{"formula": "tetragonal AsIn4PSb2", "sg": "P-42m", "xc": "PBE+D3(BJ)", "frequency of the highest optical mode at Γ in the computed cell [cm^-1]": 278.1, "excess enthalpy over a mechanical mixture of P-43m In4Sb3As and P-43m In4AsP3 [meV/atom]": 24.52}
{"formula": "orthorhombic GeO8Sn3", "sg": "Immm", "case": "neutral O monovacancy (V(O)) (site 1 of 3), 24-atom supercell, elemental reference states", "xc": "MACE-MPA-0 (machine-learned potential)", "E_f [eV]": 4.20}
{"formula": "rhombohedral In2SSe", "sg": "R3m", "xc": "PBE+D3(BJ)", "unit-cell parameter a [Å]": 3.957, "lattice constant c [Å]": 24.51, "D_calc [g cm⁻³]": 5.105, "average nearest-neighbour interatomic distance [Å]": 2.598, "mean interlayer spacing ⟨d⟩ [Å]": 8.171}
{"formula": "orthorhombic BrCoS", "sg": "Pmmn", "case": "freestanding sheet, 1-layer slab", "xc": "WC", "DOS within ~0.2 eV of E_F [states/eV per atom]": 0.389}
{"formula": "(0 0 1)-oriented orthorhombic BaS2 surface", "sg": "Cmcm", "case": "slab thickness = 9.0 Å", "xc": "PBE+D3(BJ)", "EA [eV]": 2.97}
{"formula": "rhombohedral Ca2O6SnTi", "sg": "R3", "xc": "HSE", "computed band-gap energy [eV]": 4.86}
{"formula": "orthorhombic AlGaLi2O4", "sg": "C2221", "case": "Ti substitutional on Al (Ti(Al)), 12.5% Ti-doped", "xc": "RPBE", "remark": "doubtful", "cell spin magnetic moment [μ_B]": 0.926}
{"formula": "(1 1 0)-oriented tetragonal Fe2NNiO surface", "sg": "I4mm", "case": "slab thickness = 5.9 Å", "xc": "DFT-LDA", "net magnetization [μB per atom]": 1.28}
{"formula": "(1 1 0)-oriented chalcopyrite AlCuSe2 surface", "sg": "I-42d", "case": "slab thickness = 8.0 Å", "xc": "r2SCAN+D3(BJ)-ATM", "IP [eV]": 5.47}
{"formula": "rhombohedral HfNb2Si4Ti", "sg": "R3m", "case": "neutral Si monovacancy (V(Si)) (next to 3 Hf and 3 Ti), supercell of 32 atoms", "xc": "r²SCAN", "mean radial shift ⟨Δr⟩ of the defect's first neighbours (negative if inward) [Å]": 0.035, "largest displacement magnitude among host-lattice atoms [Å]": 0.070}
{"formula": "orthorhombic HfO4Zr", "sg": "Pmmn", "xc": "MACE-MPA-0 (machine-learned potential)", "E_f [eV/atom]": -3.59}
{"formula": "Sn3PbSe4", "sg": "Pm-3m", "xc": "PET-OMat-S (machine-learned potential)", "E_f [eV/atom]": -0.47}